Calculated properties

According to r2SCAN, orthorhombic CdSO₄ [Cmcm] has a crystal density of 4.73 g cm⁻³, a ΔE vs. competing phases of 6 meV/atom and an E_coh of 4.09 eV atom⁻¹. As measured, CdSO4 (Pmn21) has a density of 4.691 g/cm³ (293 K).